Calculations on one HF molecule on free-standing monolayer h-BN with a triangular nine-atom hole (six B and three N) whose 9 rim atoms each carry one H (at the transition state for passing through) with r2SCAN+rVV10 (remark: a lower path may be missing) yield a highest harmonic normal-mode frequency of the guest with all host atoms fixed of 3985 cm-1, a 2nd highest harmonic normal-mode frequency of the guest with all host atoms fixed of 426 cm-1, a 3rd highest harmonic normal-mode frequency of the guest with all host atoms frozen of 114 cm-1 and an imaginary wavenumber of the unstable mode along the path with the membrane kept stationary of 282 cm-1.